First-principles data

| formula | symmetry | case | theory | remark | ΔE_sub [eV] |
|---|---|---|---|---|---|
| NbMoAl10 | R-3 | Sn substituting for Al (next to 9 Al and 3 Mo), 1 in 40 | DFT (PBE) | - | 1.01 |
| TiO2 | P3121 | P substituting for O, 1 in 18 | DFT (PBEsol) | doubtful: it includes the strain energy of another functional's geometry | 6.06 |
| Ga3InSe3Te | P3m1 | Sb atom occupying a Se lattice site (site 2 of 3), substitution level 1/12 | MACE-MPA-0+D3(BJ) (machine-learned potential) | - | 1.55 |
| NiSi | Pmmn | Pt atom occupying a Ni lattice site, substitution level 1/16 | DFT (PBE) | doubtful: it includes the strain energy of another functional's geometry | -0.02 |
| SnTe2 | Pa-3 | Br atom occupying a Te lattice site, substitution level 1/16 | PET-OMat-S (machine-learned potential) | - | -0.91 |
| HfSe8Ti2Zr | P2/m | As atom occupying a Se lattice site (site 3 of 4), substitution level 1/16 | PET-OMat-S (machine-learned potential) | doubtful: it includes the strain energy of another functional's geometry | 1.97 |
| CaGe2 | P-3m1 | Ti substituting for Ca, 1 in 9 | DFT (PBE) | doubtful | 1.52 |
| NaSbSn | P63mc | Se atom occupying a Sb lattice site, substitution level 1/8 | PET-OMat-S (machine-learned potential) | - | -0.56 |
| wurtzite InN | P63mc | Ge substituting for N, 1 in 18 | SevenNet-0 (machine-learned potential) | - | 2.16 |
| C2SiSn | P3m1 | Sb atom occupying a Sn lattice site (site 1 of 3), substitution level 1/9 | DFT (PBEsol) | - | 1.40 |
| NbS2Sn | P63/mmc | Se atom occupying a S lattice site, substitution level 1/16 | DFT (PBEsol) | - | 0.55 |
| W6Re | P-1 | Cr substituting for Re, 1 in 4 | DFT (PBEsol) | - | 0.00 |